First-principles data

| Compound | Symmetry | System | Theory | Remark | Result |
|---|---|---|---|---|---|
| In<sub>2</sub>CoSc<sub>3</sub> | P4/mmm | at a pressure of 5 GPa | r2SCAN | - | density of states within about 0.2 eV of the Fermi energy 0.370 states/eV per atom; spin polarization ratio near the Fermi energy -15.38 % |
| Mn | P63/mmc | - | PBEsol | - | density of states within about 0.2 eV of the Fermi energy 1.225 states/eV per atom; avg. Fermi velocity v<sub>F</sub> 2.954 10⁵ m/s |
| InCu<sub>2</sub>BaS<sub>4</sub> | I-42m | - | r2SCAN | - | density of states within about 0.2 eV of the Fermi energy 0.416 states/eV per atom |
| AuCaAs | P-6m2 | - | PBEsol+D3(BJ) | - | density of states within about 0.2 eV of the Fermi energy 0.313 states/eV per atom; avg. Fermi velocity v<sub>F</sub> 4.792 10⁵ m/s |
| SrCa4Ag5 | P4/mmm | - | BLYP | - | density of states within about 0.2 eV of the Fermi energy 0.738 states/eV per atom |
| LaB4C4 | P-6m2 | - | N12 | - | density of states within about 0.2 eV of the Fermi energy 0.420 states/eV per atom |
| Al<sub>2</sub>Mo<sub>5</sub>C<sub>2</sub>N | R-3m | at a pressure of 15 GPa | TASK | - | density of states within about 0.2 eV of the Fermi energy 0.783 states/eV per atom |
| CuCoMnV | Pmmm | - | r2SCAN | doubtful | density of states within about 0.2 eV of the Fermi energy 0.477 states/eV per atom; avg. Fermi velocity v<sub>F</sub> 3.455 10⁵ m/s; spin polarization ratio near the Fermi energy -66.40 %; G<sub>Hill</sub> 76.57 GPa; aggregate Young's modulus Y (VRH) 191.7 GPa; maximum atom-resolved spin moment 3.096 μ_B |
| Co<sub>2</sub>TaY<sub>2</sub> | Immm | +3% biaxial strain parallel to (001), zero out-of-plane strain | SOGGA | - | density of states within about 0.2 eV of the Fermi energy 0.948 states/eV per atom; ΔE vs. the undeformed cell 27.72 meV atom⁻¹; mean in-plane stress (negative in compression) 7.524 GPa |
| Al<sub>4</sub>Cu<sub>5</sub>Ru | P3m1 | - | PBEsol | - | density of states within about 0.2 eV of the Fermi energy 0.530 states/eV per atom; spin polarization ratio near the Fermi energy 0.06 %; maximum atom-resolved spin moment 0.455 μ_B |
| ordered NbPd<sub>2</sub>In<sub>0.5</sub>Ga<sub>0.5</sub> | Pmmm | +2.25% shear deformation between [001] and [100] | PBEsol | - | density of states within about 0.2 eV of the Fermi energy 0.639 states/eV per atom; ΔE vs. the undeformed cell 2.353 meV atom⁻¹; tangential stress 2.127 GPa |
| Sc3InO | Pm-3m | - | PBEsol | - | density of states within about 0.2 eV of the Fermi energy 0.633 states/eV per atom; G<sub>Hill</sub> 69.84 GPa; aggregate Young's modulus Y (VRH) 172.4 GPa; C11 197.3 GPa; C12 63.60 GPa; C44 71.90 GPa |